Calculations on PH3/a-SiO2 (2.1 OSiMe3 nm⁻², 2.1 OH nm⁻²) (molecularly adsorbed at 0.69 per nm²) with ωB97M-V//r2SCAN+rVV10 (remark: not checked against measurements; one small patch, and a learned potential made the glass; the surface is metastable, as it has a lower form) yield an energy of adsorption, negative when adsorption is favorable of -0.30 eV.

Calculations on the MoCl5/m-HfO2(-111) adsorption system, fluorinated surface with 18.3 fluorine atoms/nm² (molecularly adsorbed at 0.76 per nm²) with rev-vdW-DF2//r2SCAN+rVV10 (remark: not checked against measurements; the surface is metastable, as it has a lower form; a bond of the surface opens) yield an energy of adsorption, negative when adsorption is favorable of -0.56 eV.

Calculations on RuO4 adsorbed on Si(111), with one H on each top Si atom (coverage 0.87 per nm², intact) with HSE06-D3//r2SCAN+rVV10 (remark: not checked against measurements; at best metastable, as a reacted form is lower in r2SCAN+rVV10; a bond of the surface opens) yield an energy of adsorption, negative when adsorption is favorable of -3.33 eV.

Calculations on AlMe2(OiPr) adsorbed on bare α-Al2O3(0001) (molecularly adsorbed at 0.73 per nm²) with ωB97M-V//r2SCAN+rVV10 (remark: not checked against measurements; counts from the monomer, though the vapour can be largely dimers; at best metastable, as a reacted form is lower in r2SCAN+rVV10) yield an energy of adsorption, negative when adsorption is favorable of -5.04 eV.